Calculated properties

Boltzmann equation in r2SCAN, with Fr's mass set to 133 gives FrUTaO6 (space group Pnma) (temperature: 300, mass of: Fr, mass: 133.0) a mean lattice thermal conductivity at 300 K by the Boltzmann equation in r2SCAN, with one element's mass changed of 1.73 W/(m K), a lattice thermal conductivity in its best direction at 300 K by the Boltzmann equation in r2SCAN, with one element's mass changed of 1.78 W/(m K), a lattice thermal conductivity in its worst direction at 300 K by the Boltzmann equation in r2SCAN, with one element's mass changed of 1.66 W/(m K), a ratio of the best direction's lattice thermal conductivity to the worst's at 300 K by the Boltzmann equation in r2SCAN, with one element's mass changed of 1.07, a mean lattice thermal conductivity with one isotope of each element at 300 K by the Boltzmann equation in r2SCAN, with one element's mass changed of 1.73 W/(m K) and a mean width of the phonons, as a share of their frequency, at 300 K by the Boltzmann equation in r2SCAN, with one element's mass changed of 3.4 %.
Boltzmann equation in r2SCAN, with Be's mass set to 65.4 gives chalcopyrite BeSiAs2 (space group I-42d) (temperature: 300, mass of: Be, mass: 65.4) a mean lattice thermal conductivity at 300 K by the Boltzmann equation in r2SCAN, with one element's mass changed of 44.60 W/(m K), a lattice thermal conductivity in its best direction at 300 K by the Boltzmann equation in r2SCAN, with one element's mass changed of 45.30 W/(m K), a lattice thermal conductivity in its worst direction at 300 K by the Boltzmann equation in r2SCAN, with one element's mass changed of 43.20 W/(m K), a ratio of the best direction's lattice thermal conductivity to the worst's at 300 K by the Boltzmann equation in r2SCAN, with one element's mass changed of 1.05, a mean lattice thermal conductivity with one isotope of each element at 300 K by the Boltzmann equation in r2SCAN, with one element's mass changed of 44.76 W/(m K) and a mean width of the phonons, as a share of their frequency, at 300 K by the Boltzmann equation in r2SCAN, with one element's mass changed of 0.3 %.
Boltzmann equation in r2SCAN, with O's mass set to 32 gives 3R-CuO2Rh (temperature: 300, mass of: O, mass: 32.0) a mean lattice thermal conductivity at 300 K by the Boltzmann equation in r2SCAN, with one element's mass changed of 59.34 W/(m K), a lattice thermal conductivity in its best direction at 300 K by the Boltzmann equation in r2SCAN, with one element's mass changed of 60.47 W/(m K), a lattice thermal conductivity in its worst direction at 300 K by the Boltzmann equation in r2SCAN, with one element's mass changed of 57.08 W/(m K), a ratio of the best direction's lattice thermal conductivity to the worst's at 300 K by the Boltzmann equation in r2SCAN, with one element's mass changed of 1.06, a mean lattice thermal conductivity with one isotope of each element at 300 K by the Boltzmann equation in r2SCAN, with one element's mass changed of 60.41 W/(m K) and a mean width of the phonons, as a share of their frequency, at 300 K by the Boltzmann equation in r2SCAN, with one element's mass changed of 0.7 %.
Boltzmann equation in r2SCAN, with K's mass set to 85.5 predicts that potassium metagallate (KGaO2) (space group No. 33) (temperature: 300, mass of: K, mass: 85.5) has a mean lattice thermal conductivity at 300 K by the Boltzmann equation in r2SCAN, with one element's mass changed of 1.57 W/(m K), a lattice thermal conductivity in its best direction at 300 K by the Boltzmann equation in r2SCAN, with one element's mass changed of 1.96 W/(m K), a lattice thermal conductivity in its worst direction at 300 K by the Boltzmann equation in r2SCAN, with one element's mass changed of 1.27 W/(m K), a ratio of the best direction's lattice thermal conductivity to the worst's at 300 K by the Boltzmann equation in r2SCAN, with one element's mass changed of 1.54, a mean lattice thermal conductivity with one isotope of each element at 300 K by the Boltzmann equation in r2SCAN, with one element's mass changed of 1.58 W/(m K) and a mean width of the phonons, as a share of their frequency, at 300 K by the Boltzmann equation in r2SCAN, with one element's mass changed of 5.7 %.
Boltzmann equation in r2SCAN, with K's mass set to 7 gives KO8P2Sb (space group No. 148) (temperature: 300, mass of: K, mass: 7.0) a mean lattice thermal conductivity at 300 K by the Boltzmann equation in r2SCAN, with one element's mass changed of 3.21 W/(m K), a lattice thermal conductivity in its best direction at 300 K by the Boltzmann equation in r2SCAN, with one element's mass changed of 4.34 W/(m K), a lattice thermal conductivity in its worst direction at 300 K by the Boltzmann equation in r2SCAN, with one element's mass changed of 0.96 W/(m K), a ratio of the best direction's lattice thermal conductivity to the worst's at 300 K by the Boltzmann equation in r2SCAN, with one element's mass changed of 4.54, a mean lattice thermal conductivity with one isotope of each element at 300 K by the Boltzmann equation in r2SCAN, with one element's mass changed of 3.22 W/(m K) and a mean width of the phonons, as a share of their frequency, at 300 K by the Boltzmann equation in r2SCAN, with one element's mass changed of 4.5 %.
Boltzmann equation in r2SCAN+rVV10, with I's mass set to 79.9 predicts that I2OTa (space group No. 12) (temperature: 300, mass of: I, mass: 79.9) has a mean lattice thermal conductivity at 300 K by the Boltzmann equation in r2SCAN, with one element's mass changed of 12.88 W/(m K), a lattice thermal conductivity in its best direction at 300 K by the Boltzmann equation in r2SCAN, with one element's mass changed of 23.45 W/(m K), a lattice thermal conductivity in its worst direction at 300 K by the Boltzmann equation in r2SCAN, with one element's mass changed of 1.00 W/(m K), a ratio of the best direction's lattice thermal conductivity to the worst's at 300 K by the Boltzmann equation in r2SCAN, with one element's mass changed of 23.34, a mean lattice thermal conductivity with one isotope of each element at 300 K by the Boltzmann equation in r2SCAN, with one element's mass changed of 12.88 W/(m K) and a mean width of the phonons, as a share of their frequency, at 300 K by the Boltzmann equation in r2SCAN, with one element's mass changed of 1.0 %.
Boltzmann equation in r2SCAN, with Y's mass set to 144.2 predicts that YAB (YAl3(BO3)4) (space group R32) (temperature: 300, mass of: Y, mass: 144.2) has a mean lattice thermal conductivity at 300 K by the Boltzmann equation in r2SCAN, with one element's mass changed of 10.10 W/(m K), a lattice thermal conductivity in its best direction at 300 K by the Boltzmann equation in r2SCAN, with one element's mass changed of 10.28 W/(m K), a lattice thermal conductivity in its worst direction at 300 K by the Boltzmann equation in r2SCAN, with one element's mass changed of 10.01 W/(m K), a ratio of the best direction's lattice thermal conductivity to the worst's at 300 K by the Boltzmann equation in r2SCAN, with one element's mass changed of 1.03, a mean lattice thermal conductivity with one isotope of each element at 300 K by the Boltzmann equation in r2SCAN, with one element's mass changed of 10.15 W/(m K) and a mean width of the phonons, as a share of their frequency, at 300 K by the Boltzmann equation in r2SCAN, with one element's mass changed of 1.0 %.
Boltzmann equation in r2SCAN, with P's mass set to 4 predicts that marcasite-type OsP2 (space group Pnnm) (temperature: 300, mass of: P, mass: 4.0) has a mean lattice thermal conductivity at 300 K by the Boltzmann equation in r2SCAN, with one element's mass changed of 124.49 W/(m K), a lattice thermal conductivity in its best direction at 300 K by the Boltzmann equation in r2SCAN, with one element's mass changed of 131.79 W/(m K), a lattice thermal conductivity in its worst direction at 300 K by the Boltzmann equation in r2SCAN, with one element's mass changed of 116.97 W/(m K), a ratio of the best direction's lattice thermal conductivity to the worst's at 300 K by the Boltzmann equation in r2SCAN, with one element's mass changed of 1.13, a mean lattice thermal conductivity with one isotope of each element at 300 K by the Boltzmann equation in r2SCAN, with one element's mass changed of 157.38 W/(m K) and a mean width of the phonons, as a share of their frequency, at 300 K by the Boltzmann equation in r2SCAN, with one element's mass changed of 0.3 %.